SrZn4Si3 (space group No. 123)
functional: DFT (PBEsol)
volume per atom: 17.7 Å^3/atom

Ti2Fe3P2 (space group No. 160)
functional: HSE06 hybrid DFT
ΔHf: -0.36 eV/atom

NaMgCuF6 (space group No. 149)
functional: DFT (PBEsol)
arithmetic mean of the Voigt and Reuss shear moduli: 21.70 GPa
modulus of elasticity (Hill average): 55.46 GPa
single-crystal elastic constant C11: 101.4 GPa
single-crystal elastic constant C12: 42.85 GPa
single-crystal elastic constant C13: 23.39 GPa
single-crystal elastic constant C33: 40.88 GPa

Cd2HgS2Te (space group No. 44)
functional: DFT-LDA
arithmetic mean of the Voigt and Reuss shear moduli: 16.52 GPa
modulus of elasticity (Hill average): 45.21 GPa
Poisson's ratio from the Hill-averaged bulk and shear moduli: 0.368
polycrystalline longitudinal sound velocity: 3.554 km s⁻¹
transverse elastic wave velocity in the polycrystal: 1.624 km s⁻¹
θD from elastic constants: 181.1 K

NbRuIrMo (space group No. 47)
functional: SevenNet-l3i5 (machine-learned potential)
remark: without LO-TO splitting
highest-frequency Γ mode without LO–TO splitting: 159 cm-1

InGa5Se6 (space group No. 8)
functional: HSE06+D3(BJ)
ΔHf: -0.64 eV/atom

Cd3HgZn2S6 (space group No. 156)
functional: PET-OMat-S (machine-learned potential)
arithmetic mean of the Voigt and Reuss shear moduli: 21.15 GPa
modulus of elasticity (Hill average): 56.37 GPa
single-crystal elastic constant C11: 82.64 GPa
single-crystal elastic constant C12: 43.42 GPa
single-crystal elastic constant C13: 37.33 GPa
single-crystal elastic constant C33: 104.7 GPa

ZrVSe2Te2 (space group No. 10)
functional: HSE06 hybrid DFT
net magnetization: 0.23 μB/atom

Al7As2Sb5 (space group R3m), +1% uniaxial strain along [11-20]
functional: HSE06 hybrid DFT
volume per atom: 27.6 Å^3/atom

GdTmIn (space group No. 194)
functional: HSE06 hybrid DFT
calculated bandgap energy: 0.00 eV

RbKSb2S4 (space group No. 5)
functional: DFT-LDA
calculated smallest direct gap: 1.722 eV

NaTbO2 (space group No. 141), biaxial ε∥ = -1%, (001) plane
functional: HSE06 hybrid DFT
largest local spin magnetic moment μ_spin: 5.882 μ_B